First-principles data

Formula; Space group; System; Theory; Remark; Result
BaY; P63/mmc, no. 194; -; r²SCAN; doubtful: two programs disagree under PBEsol; electron-phonon resistivity at 300 K 148 μΩ·cm
AuHfSnZr5; Pmm2, no. 25; -; r²SCAN+SOC; -; near-Fermi-level density of states (DOS, window half-width ≈ 0.4 eV) 0.795 states/eV per atom
AgScSnS4; Imma; -; PBEsol; -; ΔHf -0.9 eV/atom
BiI6InRb2; R-3, no. 148; -1.2% biaxial strain in the (11-20) plane; HISS+SOC; doubtful: the gap is so narrow that the bands may be crossed or inverted; calculated energy band gap 0.1 eV